DFT (r2SCAN) run on Ir₅Ni [Cmmm] finished: DOS within ~0.2 eV of E_F = 1.205 states/eV per atom
DFT-PBEsol run on Co3Ni3GeSi5 [Pmm2], -1% biaxial strain in the (001) plane finished: volume per atom = 11.2 Å³ per atom
DFT (r2SCAN) run on Au₈Zn₂Al [C2/m], -3% biaxial strain in (100), no Poisson relaxation finished: DOS within ~0.4 eV of E_F = 0.250 states/eV per atom, average in-plane stress (σ_xx + σ_yy)/2 (tensile > 0) = -10.64 GPa
DFT (r2SCAN) run on ordered Zr₀.₂₅Ti₀.₇₅O₂ [Pm] finished: m_e* = 4.50 m0